{"formula": "tantalum manganese silicide TaMn2Si", "sg": "Fm-3m, #225", "case": "Vac_Ta^0, 32-atom cell", "xc": "r2SCAN", "density of states N(E) averaged over approximately EF ± 0.4 eV [states/eV per atom]": 0.369, "spin polarisation of the electronic states near the Fermi level [%]": -56.19, "total spin moment ms of the cell [Bohr magnetons]": 13, "maximum atom-resolved spin moment [Bohr magnetons]": 2.034}
{"formula": "C5 Si3 Ti1 W1", "sg": "P3m1, #156", "case": "Vac_C^0 (next to 3 Si and 1 W), 40-atom cell", "xc": "r2SCAN", "density of states N(E) averaged over approximately EF ± 0.4 eV [states/eV per atom]": 0.259}
{"formula": "NbAuIn intermetallic", "sg": "P6_3/mmc, #194", "xc": "r2SCAN", "density of states N(E) averaged over approximately EF ± 0.4 eV [states/eV per atom]": 0.826}
{"formula": "RuNi3Si4", "sg": "R3", "case": "neutral Si vacancy (next to 5 Ni, 2 Ru and 6 Si), 32-atom cell", "xc": "PBEsol", "density of states N(E) averaged over approximately EF ± 0.4 eV [states/eV per atom]": 0.303}
{"formula": "C1 Ge4 Sn1", "sg": "Cm, #8", "case": "In_Ge (next to 1 C), 4.17% In", "xc": "r2SCAN", "density of states N(E) averaged over approximately EF ± 0.4 eV [states/eV per atom]": 0.112}
{"formula": "zirconium germanide Zr5Ge3", "sg": "P6_3/mcm, #193", "case": "Cr_Ge, 16.7% Cr", "xc": "PBEsol", "density of states N(E) averaged over approximately EF ± 0.4 eV [states/eV per atom]": 0.774}
{"formula": "AgInSn intermetallic", "sg": "P2/m, #10", "case": "In_Sn^0, 24-atom cell", "xc": "r2SCAN", "density of states N(E) averaged over approximately EF ± 0.4 eV [states/eV per atom]": 0.346}
{"formula": "CaV2O4", "sg": "I41/amd", "case": "Ti substituting for V, 1 in 8", "xc": "PBEsol", "remark": "doubtful: the moment doesn't fit the electron count, so bands are partly filled on this k-mesh", "density of states N(E) averaged over approximately EF ± 0.4 eV [states/eV per atom]": 0.666, "spin polarisation of the electronic states near the Fermi level [%]": 6.70, "total spin moment ms of the cell [Bohr magnetons]": 1.624, "maximum atom-resolved spin moment [Bohr magnetons]": 1.674}
{"formula": "Hf2PtAl2 intermetallic", "sg": "P4/mbm, #127", "case": "Vac_Al^0, 40-atom cell", "xc": "HSE06", "density of states N(E) averaged over approximately EF ± 0.4 eV [states/eV per atom]": 0.347}
{"formula": "W4PtCuAl10 intermetallic", "sg": "I4/mmm, #139", "xc": "PBEsol", "density of states N(E) averaged over approximately EF ± 0.4 eV [states/eV per atom]": 0.356, "Voigt–Reuss–Hill shear modulus [GPa]": 96.16, "E_Hill [GPa]": 242.5, "elastic stiffness constant C11 [GPa]": 350.1, "elastic stiffness constant C12 [GPa]": 80.42, "elastic stiffness constant C13 [GPa]": 89.73}
{"formula": "barium iridium oxide Ba2IrO4", "sg": "I4/mmm, #139", "case": "Al_Ir, 1 in 5", "xc": "HSE06", "density of states N(E) averaged over approximately EF ± 0.4 eV [states/eV per atom]": 0.243}
{"formula": "Mo1 Se2 Te2 V1", "sg": "P3m1, #156", "case": "Ta_V, 1 in 4", "xc": "HSE06", "density of states N(E) averaged over approximately EF ± 0.4 eV [states/eV per atom]": 0.071, "spin polarisation of the electronic states near the Fermi level [%]": 23.62, "total spin moment ms of the cell [Bohr magnetons]": 4, "maximum atom-resolved spin moment [Bohr magnetons]": 1.501}
{"formula": "In8P7As", "sg": "Pmmm", "case": "neutral Li interstitial, 32-atom cell", "xc": "r²SCAN+D3(BJ)", "density of states N(E) averaged over approximately EF ± 0.4 eV [states/eV per atom]": 0.387}
{"formula": "D022 tantalum trialuminide", "case": "Pb_Ta, 1 in 9", "xc": "HSE06", "density of states N(E) averaged over approximately EF ± 0.4 eV [states/eV per atom]": 0.214}
{"formula": "Pd8InSn2", "sg": "Immm", "xc": "HSE06", "density of states N(E) averaged over approximately EF ± 0.4 eV [states/eV per atom]": 0.251}
{"formula": "Zr8Ni3Au intermetallic", "sg": "C222, #21", "xc": "OFR2", "density of states N(E) averaged over approximately EF ± 0.4 eV [states/eV per atom]": 1.200}
{"formula": "C2 Hf4 N5 Zr3", "sg": "I4mm, #107", "case": "P_N (site 5 of 5), 20% P", "xc": "r2SCAN", "density of states N(E) averaged over approximately EF ± 0.4 eV [states/eV per atom]": 0.276}
{"formula": "CaCoNiSi2", "sg": "I-4m2", "xc": "r²SCAN+rVV10", "density of states N(E) averaged over approximately EF ± 0.4 eV [states/eV per atom]": 0.605}
{"formula": "barium zinc aluminum silicide BaZnAlSi2", "sg": "I-4m2, #119", "case": "Vac_Si^0, 25-atom cell", "xc": "PBEsol", "density of states N(E) averaged over approximately EF ± 0.4 eV [states/eV per atom]": 0.357}
{"formula": "Zr4SnS8", "sg": "R-3m", "xc": "HSE06", "density of states N(E) averaged over approximately EF ± 0.4 eV [states/eV per atom]": 0.316}
{"formula": "AgSn4", "sg": "C2/m", "case": "neutral Ag vacancy, 30-atom cell", "xc": "LDA", "density of states N(E) averaged over approximately EF ± 0.4 eV [states/eV per atom]": 0.437}
{"formula": "Mg2CoAl3 intermetallic", "sg": "P6_3/mmc, #194", "xc": "WC", "density of states N(E) averaged over approximately EF ± 0.4 eV [states/eV per atom]": 0.507}
{"formula": "niobium antimonide Nb3Sb", "sg": "Pm-3n, #223", "xc": "r2SCAN", "remark": "doubtful: the average over energy may be far from the value at the Fermi level itself, and can even change the other way", "density of states N(E) averaged over approximately EF ± 0.4 eV [states/eV per atom]": 0.661}
{"formula": "barium indium antimonide BaIn2Sb", "sg": "P4mm, #99", "case": "Vac_In^0, 32-atom cell", "xc": "r2SCAN", "density of states N(E) averaged over approximately EF ± 0.4 eV [states/eV per atom]": 0.249}
{"formula": "Ti2AlN MAX phase", "case": "Mg_Al, 1 in 8", "xc": "r²SCAN+SOC", "density of states N(E) averaged over approximately EF ± 0.4 eV [states/eV per atom]": 0.441}
{"formula": "AuCu3", "sg": "P63/mmc", "xc": "SCAN", "density of states N(E) averaged over approximately EF ± 0.4 eV [states/eV per atom]": 0.312}
{"formula": "cobalt hafnium zirconium silicide Co6HfZr2Si6", "sg": "I4/mmm, #139", "case": "Bi_Si (site 1 of 3), 16.7% Bi", "xc": "AM05", "density of states N(E) averaged over approximately EF ± 0.4 eV [states/eV per atom]": 0.705}
{"formula": "Sr2Rh4Ga3Sn intermetallic", "sg": "P-4m2, #115", "case": "Sn_Ga^0 (5-fold site), 30-atom cell", "xc": "r2SCAN", "density of states N(E) averaged over approximately EF ± 0.4 eV [states/eV per atom]": 0.432}
{"formula": "hafnium zirconium aluminum carbide Hf2Zr2Al2C5", "sg": "Cm, #8", "case": "Si_Al (4-fold site), 1 in 6", "xc": "TPSS", "density of states N(E) averaged over approximately EF ± 0.4 eV [states/eV per atom]": 0.265}
{"formula": "strontium actinium iron oxide SrAcFeO4", "sg": "I4mm, #107", "case": "H_i^0, 35-atom cell", "xc": "r2SCAN", "density of states N(E) averaged over approximately EF ± 0.4 eV [states/eV per atom]": 0.234, "spin polarisation of the electronic states near the Fermi level [%]": -83.80, "total spin moment ms of the cell [Bohr magnetons]": 23.75, "maximum atom-resolved spin moment [Bohr magnetons]": 3.869}
{"formula": "W2Ir3Co3 intermetallic", "sg": "P-6m2, #187", "case": "Vac_W^0 (site 1 of 2), 24-atom cell", "xc": "HSE06", "density of states N(E) averaged over approximately EF ± 0.4 eV [states/eV per atom]": 0.341, "spin polarisation of the electronic states near the Fermi level [%]": -1.15, "total spin moment ms of the cell [Bohr magnetons]": 16.82, "maximum atom-resolved spin moment [Bohr magnetons]": 2.012}
{"formula": "hafnium titanium nitride Hf6TiN7", "sg": "R-3m, #166", "xc": "LDA", "density of states N(E) averaged over approximately EF ± 0.4 eV [states/eV per atom]": 0.323}